Computed values

r²SCAN predicts that Co<sub>2</sub>NiCu<sub>2</sub>(110) (I4mm) (5.2 Å thin film) (remark: doubtful: it includes the strain energy of another functional's geometry) has a surface energy per unit area of 2.12 J m-2.
PBEsol+D3(BJ) predicts that Ga<sub>Cd</sub> in Cs<sub>3</sub>CdBr<sub>5</sub> (I4/mcm) (substituted fraction x = 1/4) has a total spin magnetic moment of the cell of 1 μB and a maximum local spin moment of 0.310 μB.
r2SCAN+SOC predicts that BaCaMgAu2 (I-4m2) has a DOS within ~0.4 eV of E<sub>F</sub> of 0.575 states/eV per atom.
HSE12s predicts that FePt<sub>2</sub>Mn (Cmmm) has a V/N of 15.2 Å3/atom.
HSE06 gives BaSrAgSbO6 (I-4) a Hill-averaged shear modulus G<sub>H</sub> of 34.26 GPa, a Young's modulus (Voigt–Reuss–Hill average) of 93.70 GPa, a ν<sub>VRH</sub> of 0.367, a longitudinal wave speed c<sub>L</sub> in a polycrystal of 4.993 km s⁻¹, a transverse acoustic velocity v<sub>T</sub> in polycrystalline form of 2.285 km s⁻¹ and a θ<sub>D</sub> from elastic constants of 318.6 K.
r2SCAN+SOC gives TiNb<sub>3</sub> (Fm-3m) a DOS within ~0.4 eV of E<sub>F</sub> of 1.596 states/eV per atom.
r2SCAN+D3(BJ) gives ordered PdAl<sub>0.875</sub>Ga<sub>0.125</sub> (Fd-3m) (two solute atoms far from each other) a DOS within ~0.4 eV of E<sub>F</sub> of 0.319 states/eV per atom and a defect pairing energy (negative when pairing is favourable) of 0.018 eV.
r²SCAN gives neutral Ge<sub>Cu</sub> (4-fold site) in La<sub>2</sub>Cu<sub>3</sub>PtGe<sub>4</sub> (P-4m2) (pure-element reservoirs, 30-atom supercell) an energy of formation of 0.38 eV.
evGW0@r2SCAN gives In<sub>6</sub>P<sub>4</sub>SbAs (C222) a computed bandgap of 0.67 eV.
LDA gives TaMo<sub>4</sub>CN<sub>4</sub> (P3m1) a DOS within ~0.4 eV of E<sub>F</sub> of 0.409 states/eV per atom.
r²SCAN predicts that a neutral O vacancy in RaCoO6At (P312) (27-atom cell, from the pure elements) has an energy of formation of 1.43 eV.
LDA predicts that AuAsTe(001) (C2/m) (19.7 Å thin film) has a work function φ of 4.40 eV.
r2SCAN+D3(BJ) gives a sheet of VSnS4 (P2/c) (1 layer) (remark: doubtful: it includes the strain energy of another functional's geometry) a formation energy of -0.66 eV atom⁻¹.
HSE06 predicts that In<sub>2</sub>AlP<sub>3</sub>(110) (Cmc2<sub>1</sub>) (4.0 Å thin film) has an average nearest-neighbor distance of 2.390 angstrom, a film thickness measured between the outermost atomic centers of 3.299 angstrom and a closest atom–atom distance of 2.296 angstrom.
r²SCAN gives FeCoNi(110) (P4/mmm) (6.9 Å thin film) a DOS within ~0.2 eV of E<sub>F</sub> of 0.772 states/eV per atom, a near-E<sub>F</sub> spin polarization of -59.78 % and a maximum local spin moment of 3.137 μB.
PET-MAD-S 1.6 (machine-learned potential) predicts that the (100) surface of SrZnO2 (Pnma) (14.5 Å film) (remark: doubtful: the cells may differ in a second way, such as a distortion that only some of them made, so their differences needn't come from the stated change) has a surface energy per unit area of 1.34 J m-2.
GGA-PBEsol predicts that Hf substituting for Ti in TiTa2NiSi4 (Pmm2) (1 in 4) has a DOS within ~0.4 eV of E<sub>F</sub> of 0.569 states/eV per atom.
r²SCAN gives Pt<sub>2</sub>Pd<sub>2</sub>Sn (C2/m) a lattice constant a of 8.824 angstrom, a length of lattice vector b of 4.074 angstrom, a length of lattice vector c of 6.202 angstrom, a D<sub>calc</sub> of 15.03 g cm⁻³, an average nearest-neighbor distance of 2.763 angstrom and an interaxial angle β in the conventional cell of 134.3 degrees.
HSE06 gives the (100) surface of Y5Bi4Te (I4/m) (9.8 Å film) (remark: doubtful: it includes the strain energy of another functional's geometry) a surface energy per unit area of 0.70 J m-2.
r2SCAN+SOC gives Zr<sub>2</sub>TiIr<sub>2</sub>In<sub>3</sub>(010) (Amm2) (6.4 Å thin film) a computed bandgap of 0.00 eV.
r2SCAN+D3(BJ) predicts that Se<sub>I</sub> (site 2 of 4) in CdI<sub>3</sub> (C2) (substituted fraction x = 1/36) has a total spin magnetic moment of the cell of 1 μB and a maximum local spin moment of 0.596 μB.
r²SCAN predicts that MoWRu<sub>5</sub>Cu (Amm2) has a V/N of 13.8 Å3/atom.
r2SCAN+D3(BJ) predicts that BaGa<sub>2</sub>Al<sub>4</sub> (Cmmm) (remark: doubtful) has a DOS within ~0.2 eV of E<sub>F</sub> of 0.282 states/eV per atom.
HISS gives a (001) film of FeRh<sub>2</sub>Al<sub>8</sub> (roughly 11 angstroms thick, using the ordered phase's crystallographic axes) (remark: not the ground state) a DOS within ~0.2 eV of E<sub>F</sub> of 0.206 states/eV per atom and a maximum local spin moment of 2.385 μB.
HSE12 gives Mo<sub>Ti</sub> in Ti<sub>2</sub>Co<sub>3</sub>Ni (R-3m) (substituted fraction x = 1/8) a near-E<sub>F</sub> spin polarization of -8.51 %, a total spin magnetic moment of the cell of 16.08 μB and a maximum local spin moment of 2.077 μB.
LDA gives Sn substituting for In in NiCu2In (P4/mmm) (1 in 8) a DOS within ~0.4 eV of E<sub>F</sub> of 0.454 states/eV per atom.
GGA-PBEsol gives La<sub>2</sub>LuScO<sub>6</sub>(11-20) (P3m1) (3.7 Å thin film) a VBM depth below vacuum of 3.95 eV.
rev-vdW-DF2 predicts that ScSb<sub>3</sub>Se<sub>4</sub>Te<sub>2</sub> (Pm) has a V/N of 28.1 Å3/atom.
r²SCAN predicts that the (010) surface of FeGaGe (Fddd) (6.4 Å film) has a net magnetic moment μ of 0.79 μB per atom.
HSEsol predicts that Ti<sub>4</sub>SiC<sub>2</sub> (Cmcm) has a DOS within ~0.4 eV of E<sub>F</sub> of 0.326 states/eV per atom.
GGA-PBEsol predicts that neutral Vac<sub>V</sub> in HfVAl<sub>2</sub> (P4/mmm) (pure-element reservoirs, 32-atom supercell) has an energy of formation of 0.96 eV.
r²SCAN gives neutral W<sub>Ni</sub> in WMoRuNi (Pmmm) (32 atoms/cell) a DOS within ~0.4 eV of E<sub>F</sub> of 0.675 states/eV per atom.